Simulation summary

rigid-ion Morse (force field) run on SrAl₂SnO₆ (space group R32) finished: atomic volume = 10.5 Å³ per atom
rev-vdW-DF2 run on ordered BaZr₀.₅Ti₀.₅S₃ (space group P-3m1), biaxial ε∥ = -2.4%, (11-20) plane finished: calculated VBM–CBM gap = 0.00 eV